Calculated properties

ωB97X-D3(BJ) predicts that the initial complex of MoO$_{2}$Br$_{2}$ with Ga(CH$_{3}$)$_{3}$ on the gas-phase ligand-exchange pathway to MoO$_{2}$(CH$_{3}$)Br + Ga(CH$_{3}$)$_{2}$Br (spin singlet) has a r(Mo–Br) of the scissile bond of 2.37 Å, a Mayer bond order of the reaction's scissile Mo–Br bond of 1.08, a r(Ga–C) of the scissile bond of 1.98 Å, a Mayer bond order of the reaction's scissile Ga–C bond of 1.00, a r_Mo–C (bond formed during the reaction) of 3.63 Å and a Mayer bond index of the Mo-C bond that the reaction creates of 0.04.